(2×2)-O/Ru(0001) (0.25 ML, hcp hollow), surface Ru atom (bonded to 9 Ru, and to O and C of the adsorbate; 1.2 Å below the adsorbate-free surface's top heavy atom; one of 3 alike) beside intact adsorbed W(CO)6, areal coverage of 0.99 per square nanometer by r²SCAN+rVV10 (remark: at best metastable, as a reacted form is lower) → shortest bond length Ru-Ru 2.55 Å, longest bond length Ru-Ru 2.75 Å, bond length Ru-O (to the adsorbate) 2.11 Å, bond length Ru-C (to the adsorbate) 2.17 Å